Simulation summary

compound	case	theory	remark	result
a-InGaZnO (In:Ga:Zn = 1:1:2)	O atom (neighbours In at 2.12 Å (which has 6 O), Zn at 2.14 Å (5 O), In at 2.16 Å (5 O), Zn at 2.17 Å (5 O)), defect-free, quenched sample 2, 1 eV broadening, energy scale calibrated to ZnO's measured peak	LAK with a full core hole on r2SCAN geometries	not checked against measurements; a learned potential made the glass	O K-edge absorption intensity at the top of peak 1 of 3 (as a cross section) 0.80 Mb; X-ray absorption cross-section σ at the 2nd of 3 O K-edge peaks 0.78 Mb; O K-edge XANES intensity at the top of peak 3 of 3 (as a cross section) 0.34 Mb
Ir(111) (clean surface)	Mo atom (bonded to 6 F, and to Ir of the surface) of intact adsorbed MoF6, coverage 0.98 per nm²	r2SCAN on r2SCAN+rVV10 geometries	partly dissociated, with a bond stretched by over 18%	Mo Bader charge (ground state) 2.60 e; final-state Bader charge of Mo, including the core-hole charge 2.17 e; number of electrons gained by the adsorbate on core-hole formation from Bader analysis, which overestimates the charge transfer 1.19
amorphous SiO2 with 4.1 OH per nm²	reaction O-H* + MoCp2H2 → O-MoH(C5H5)2* + H2 (MoCp2H2 = bis(cyclopentadienyl)dihydridomolybdenum), 1.45 nm² cell	optB88-vdW//r2SCAN+rVV10	r2SCAN+rVV10 missed its lab check on barriers; a higher saddle may lie on the way; one patch of a glass that a learned potential made; the adsorbed and transition states count from slightly different forms of the surface; the reference surface relaxed to a lower form; the slab has a lower form; the surface rearranged as it relaxed	surface reaction barrier starting from the adsorbed state 1.24 eV
hydroxylated monoclinic HfO2(-111), with 2.3 terminal OH and 2.3 bridging OH per nm²	C atom (bonded to 3 H and C) of intact adsorbed butanal, coverage 0.76 per nm²	PBEsol ΔSCF on r2SCAN+rVV10 geometries	its lab check passed, but had no case like this; a bond of the surface opens	carbon 1s ionisation energy referred to the adsorbate-free surface's vacuum level after calibration against a single measured line 289.75 eV
NiAl (CsCl prototype), Σ3 (112)[1-10] symmetric tilt grain boundary, Zr on Ni site	substituting on the most open Ni site, one solute atom per 0.80 nm²	r2SCAN meta-GGA	not checked against measurements	E_seg relative to a substitutional site in bulk NiAl (negative if bound) -0.97 eV
Al-terminated C2/m CuAl(001) roughened by a half-monolayer strip of its own atoms between two straight steps	cut with its top layer 0.22 Å above the next (Al) layer, termination variant 1, steps about 12.0 Å apart, 97 Å² surface cell, cell with β = 125°	r2SCAN + Boltzmann transport	this method missed its lab check on pure metals; the bare face reconstructs in a wider cell	drift-momentum loss fraction 1 − p on electron scattering (specular = 0) 0.716; current-direction-averaged slope of film resistivity versus inverse thickness per surface, thick-film limit 16.78 μΩ cm nm; Δρ·d per surface (thick-film limit, current along [010], parallel to the steps) 7.68 μΩ cm nm; single-surface contribution to Δρ·d in a thick film with [100] current transverse to the steps 25.66 μΩ cm nm
dissociation of adsorbed HCOOH into adsorbed CHOH and O on O-precovered Mo(110) (6.2 O atoms per nm²)	1.12 nm² cell	harmonic transition-state theory on RPBE//rev-vdW-DF2	the barrier may be too high, as the path starts above the reactants' lowest state; any barrier to entering the layer is left out	log10(reaction probability per collision from the gas) at 300 °C, site blocking by the layer ignored -6.5
Al on In's site near the interface of amorphous HfO2 on amorphous In3GaZn2O8	3.3 Å into the amorphous In3GaZn2O8 from interface 1	r2SCAN meta-GGA	one site in one model; one charge is only metastable; the glass itself may hold the carrier; includes a wider rearrangement of the stack; the same calculation in HSE06 missed its lab check	(+2/0) charge transition level above the VBM of amorphous In3GaZn2O8 -0.20 eV
gas-phase dissociative electron attachment e⁻ + TaCl5(PMe3) → TaCl4(PMe3)⁻ + Cl	-	PBE0-D3(BJ)//ωB97X-D3(BJ)	not checked against measurements	thermochemical reaction threshold ΔE(0 K) 2.01 eV
aqueous cleavage of the As-O bond of As(OH)2-OAs(OH)2 (a cluster model of the native oxide of a III-V compound of As) by water	3 further explicit waters, in pure water, associative path	LC-ωPBE-D3(BJ)/SMD//B3LYP-D4	this method missed its lab check; the change with temperature is unreliable	log10 of the pseudo-first-order Eyring rate constant per bond in s⁻¹ at 80 °C in pure water -1.1; log10 of the pseudo-first-order Eyring rate constant per bond in s⁻¹ at 160 °C in pure water 0.2
amorphous Al2O3 capacitor with W(110) electrodes and 6.2 excess O atoms per nm²	O atom (bonded to 1 Al at 1.74 Å and 3 W at 2.03 to 2.41 Å; 1.2 Å outside the electrode's outer plane) in a stack	r2SCAN meta-GGA	one small model of the interface; the stack has a lower, rebuilt form	O Bader charge (ground state) -1.42 e
Ti2AlN MAX phase	averaged over orientations, single crystal with fully diffuse surfaces	PBEsol + a Boltzmann size-effect model	not checked against measurements; its bulk resistivity comes from a calculation that missed its lab check	ρ(295 K) of a square wire, w = h = 5 nm 46.7 μΩ cm; ρ(295 K) of a square wire, w = h = 10 nm 32.0 μΩ cm; ρ(295 K) of a square wire, w = h = 20 nm 24.7 μΩ cm; ρ(295 K) of a square wire, w = h = 50 nm 20.5 μΩ cm
Hf(OMe)4 adsorbed on 4H-SiC(0001), with one OH on each top Si atom	coverage 1.02 per nm², intact	rev-vdW-DF2//r2SCAN+rVV10	not checked against measurements; an idealized termination; counts from the monomer, though the vapour can be largely dimers	E_ads (negative for stable adsorption) -1.53 eV
amorphous In-Ga-Zn oxide (In:Ga:Zn = 10:1:1)	O atom (of a hydroxyl; neighbours In at 2.07 Å (which has 6 O), In at 2.26 Å (6 O); H at 0.984 Å; 0.98 Å from the defect) at interstitial H (charge +1; as a hydroxyl; nearest metals Ga at 2.4 Å, In at 2.6 Å, In at 2.9 Å, In at 3.1 Å and In at 3.3 Å)	r2SCAN with a full core hole	such values missed their lab check; a learned potential made the glass; includes a lasting rearrangement of the glass	chemical shift of the O K absorption edge onset vs. the same atom with the defect absent 2.21 eV; O K-edge XAS spectral centroid relative to that of the same atom in the absence of the defect 1.06 eV
amorphous In-Zn oxide (In:Zn = 1:1)	O atom (bonded to 2 In and 1 Zn at 1.93 to 2.13 Å), defect-free, quenched sample 3	LAK on r2SCAN geometries	such values missed their lab check; a learned potential made the glass	C_Q(¹⁷O) 4.92 MHz
bixbyite yttrium(III) oxide	Pt_i	r2SCAN meta-GGA	the spin is unsure; a lower state may be missing	number of unpaired electrons in the +4 charge state 0.0; number of unpaired electrons in the +3 charge state 1; number of unpaired electrons in the +2 charge state 0.0; number of unpaired electrons in the 0 charge state 0.0; number of unpaired electrons in the -2 charge state 0.0; number of unpaired electrons in the -3 charge state 1
perovskite NaTaO3	stress-free, space group Pnma, pseudocubic axes a ≤ b ≤ c	PBEsol on r2SCAN+rVV10 geometries	not checked against measurements	average BEC of O along a -3.13 e; average Z*bb(O) -3.13 e; mean oxygen Born dynamical charge along c -3.14 e
the gas-phase ion-pair formation e⁻ + MgBr(NH2) → MgBr⁺ + NH2⁻ + e⁻	-	r2SCAN-D4//ωB97X-D3(BJ)	not checked against measurements	thermochemical reaction threshold ΔE(0 K) 10.46 eV
clean Si(001)-2x1, Sb top layer	reaction N (adatom) + Sb (top layer) → N (top layer) + Sb (adatom) (an adatom's exchange into the top layer), 2.36 nm² cell	rev-vdW-DF2//r2SCAN+rVV10	not checked against measurements	reaction energy (ΔE_rxn) -2.20 eV
electron-attachment-induced fragmentation of vapor-phase RhF2Cl into RhF2⁻ and neutral Cl	-	r2SCAN-D4//ωB97X-D3(BJ)	not checked against measurements	thermochemical reaction threshold ΔE(0 K) 0.00 eV
aqueous-phase scission of the silicon–oxygen bond in Si(OSiH3)2F-OSiH3 (a molecular model for SiO2) by HF	3 further explicit waters, etchant at 1 mol/L, associative path	r2SCAN-D4/SMD//B3LYP-D4	this method missed its lab check; the change with temperature is unreliable	log10 of the Eyring rate constant per bond (s⁻¹) at 80 °C and 1 M etchant 4.7
dissociation of adsorbed SiH2CH3 into adsorbed CH3 and SiH2 on the Si-terminated Mo3Si(110) surface	-	rev-vdW-DF2	this method missed its lab check	forward activation barrier from the adsorbed reactant 1.02 eV
gas-phase reaction HfCp(OiPr)3 → HfCp(OH)(OiPr)2 + propene	-	r2SCAN-D4//PBE0-D3(BJ)	not checked against measurements	ΔH‡ (298 K), one step 241.1 kJ/mol
a-InGaZnO (In:Ga:Zn = 1:1:4)	O atom (neighbours Ga at 1.86 Å (which has 4 O), Zn at 1.94 Å (4 O), In at 2.21 Å (5 O); 2.61 Å from the defect) at an O vacancy (charge +2; the missing O was bonded to 2 In and 2 Zn; nearest metals Zn at 2.4 Å, In at 2.4 Å, In at 2.4 Å, Zn at 2.9 Å and Zn at 3.4 Å), 1 eV broadening, energy scale calibrated to ZnO's measured peak	LAK with a full core hole on r2SCAN geometries	not checked against measurements; a learned potential made the glass	O K-edge absorption intensity at the top of peak 1 of 2 (as a cross section) 1.03 Mb; X-ray absorption cross-section σ at the 2nd of 2 O K-edge peaks 0.38 Mb
the reaction CH3C(C)CHCC* → CH3C(C)CHC* + C* on Ru(0001)	-	optB88-vdW//rev-vdW-DF2	not checked against measurements	reaction energy with each species adsorbed separately -0.58 eV
a-InGaZnO (In:Ga:Zn = 1:4:1)	O atom (neighbours Ga at 1.82 Å (which has 4 O), Ga at 1.89 Å (4 O), Zn at 2.01 Å (5 O); 3.13 Å from the defect) at an O vacancy holding one H (charge +1; as H on metal; the missing O was bonded to 3 Ga; nearest metals Ga at 1.8 Å, Ga at 2.3 Å, Ga at 2.8 Å, Ga at 3.0 Å and Ga at 3.1 Å)	LAK on r2SCAN geometries	such values missed their lab check; a learned potential made the glass; the sign means little, as η is near 1	C_Q(¹⁷O) -4.68 MHz; ηQ 0.98
wet chemical oxidation of the Ge-Te bond in GeTe (cluster model GeH2(OH)-TeGeH3) by aqueous Br2	3 further explicit waters, etchant at 1 mol/L, multistep oxidation	ωB97M-V/C-PCM//B3LYP-D4	this method missed its lab check; rough, as its top isn't a saddle	Gibbs free energy barrier at 25 °C (largest rise from the reactants or any preceding minimum) 54.9 kJ/mol; log10 of the Eyring rate constant per bond (s⁻¹) at 25 °C and 1 M etchant 3.2
a-InGaZnO (In:Ga:Zn = 3:1:1)	O atom (bonded to 4 In; 3.93 Å from the defect) at interstitial H (charge -1; as H on metal; nearest metals In at 1.8 Å, In at 2.2 Å, Ga at 2.9 Å, In at 3.0 Å and Zn at 3.7 Å)	LAK on r2SCAN geometries	such values missed their lab check; a learned potential made the glass; usually not the lowest form at this charge; includes a lasting rearrangement of the glass	C_Q(¹⁷O) 1.35 MHz
low-density amorphous InGaZnO4 (5.53 g/cm³)	O atom (bonded to 3 In and 1 Zn; 3.04 Å from the defect) at an O vacancy holding two H (charge 0; as two H on metals; the missing O was bonded to 2 In and 1 Zn; nearest metals In at 2.0 Å, Zn at 2.1 Å, In at 2.1 Å, Zn at 3.6 Å and Zn at 3.6 Å)	LAK on r2SCAN geometries	such values missed their lab check; a learned potential made the glass	C_Q(¹⁷O) -1.31 MHz
amorphous Si3N4 film surface with NH2 and NH site densities of 4.3 and 4.3 nm⁻², respectively	reaction N-H* + AlMe2(OiPr) → N-AlMe2* + iPrOH (AlMe2(OiPr) = isopropoxodimethylaluminium), 1.16 nm² cell, gas at 10 Pa	transition-state theory on HSE06-D3(BJ)//r2SCAN+rVV10	r2SCAN+rVV10 missed its lab check on sticking probabilities; a lower path may exist; its edge-sharing tetrahedra may be unusually reactive; one patch of a glass that a learned potential made; the slab has a lower form	kB T² d ln k/dT for the reaction from the adsorbed state at 250 °C 0.58 eV; log10(k/s⁻¹) from the adsorbed state at 250 °C 7.0; common logarithm of the rate coefficient for the reverse process (per second) at 250 °C 10.2; log10 of the reactive sticking coefficient at 250 °C 0.0
interstitial H in a Mo(110)/m-HfO2(010)/Mo(110) stack	10.2 Å from the electrode's outer plane at interface 1, in the monoclinic HfO2, 9.4×10¹³ per cm²	HSE06 hybrid DFT	one site in one model; only one void was searched; not checked against measurements	formation energy at the metal gate Fermi level, chemical potential from H2 molecules 1.30 eV
aqueous conversion of [Ta(C10H12N2O8)(OH)(H2O)] (square antiprismatic, singlet, ligand bound by 2 amine N and 4 carboxyl O) to [Ta(C10H12N2O8)(OH)] (pentagonal bipyramidal, singlet, ligand bound by 2 amine N and 4 carboxyl O)	balanced by liquid water; ligand, in any protonation state: ethylenediaminetetraacetate	ωB97M-V/SMD//B3LYP-D4 with 12 explicit outer waters and a learned potential's vibrations	not checked against measurements; unsure by about 10 kJ/mol	standard Gibbs free energy change at 25 °C 43.0 kJ/mol